First-principles data

Q: What does GGA-PBE give for cubic Na3CaBiSe4 (P-43m, cubic)?
A: The formation energy from the elements is -0.90 eV per atom.

Task: estimate the rev-vdW-DF2 result for orthorhombic PbGe7 (Amm2, orthorhombic).
Answer: formation energy from the elements 0.12 eV per atom